Calculated properties

monoclinic HfZrH₄(010) surface [C2/m, no. 12], 7.0 Å film | PBE | work function Φ 2.94 eV
monoclinic Li₂CrO₃(010) surface [Cc, no. 9], 4.2 Å film | LDA | highest spin moment of any atom 1.776 Bohr magnetons
orthorhombic WMoTe₄ [Pmn2₁, no. 31] | LDA (remark: doubtful: it includes the strain energy of another functional's geometry) | formation energy per atom -0.19 eV per atom
Mg4AsBr5 [P-62m] | LDA | bulk modulus K 36 GPa
orthorhombic Mg₂FeNiF₈ [Immm, no. 71] | PBEsol | mass per unit volume 3.890 g/cm^3 | mean NN distance 1.991 Å | unit cell dimension a 6.225 Å | lattice parameter b 6.569 Å | unit-cell edge length c 6.578 Å | average bond length from Ni to its 6 closest atoms 2.016 Å
TiFe, (110) film, about 12 Å thick, with Cr for the outermost Fe | WC | calculated energy gap 0.00 eV
orthorhombic TaNbAs₂ [Imm2, no. 44] | PET-MAD-S 1.6 (machine-learned potential) (remark: without LO-TO splitting) | ω_max(Γ) 271 cm⁻¹
monoclinic Ge₉Si₂₅P₂ [Cm, no. 8], far pair | AM05 (remark: doubtful: it includes the strain energy of another functional's geometry) | pair association energy (negative favors association) -0.040 eV
hexagonal CoCu(112̄0) surface [P6̄m2, no. 187], 4.9 Å film | PBE | density of states within about 0.2 eV of the Fermi energy 1.098 states/eV per atom | spin polarization ratio near the Fermi energy -65.20 % | highest spin moment of any atom 1.834 Bohr magnetons
Cu | LDA | density of states within about 0.2 eV of the Fermi energy 0.295 states/eV per atom | average Fermi velocity 11.08 10⁵ m/s
monoclinic PdTaNbS₆ [Cm, no. 8], sheet, 2 layers | PBE+D3(BJ) | work function Φ 5.50 eV
Ba3HfZr2O9 [P4/mmm], Pb substituting for Ba (site 1 of 2), 1 in 6 | PBE | calculated largest energy gap near the Fermi level 3.351 eV | calculated highest occupied to lowest unoccupied eigenvalue gap 3.351 eV